{"compound": "bilayer of PtSSe (Se-Pt-S from the bottom) on H-MoTe2 in AbA CaB stacking", "system": "stacking order: bottom → top, anions: uppercase, in-plane lattices: strained to match", "method": "HSE06-D3(BJ) on r2SCAN+rVV10 geometries", "remark": "not checked against measurements; sensitive to the layer spacing, which this method didn't relax", "energy with respect to AbA BcA stacking [meV per unit cell]": 12.55}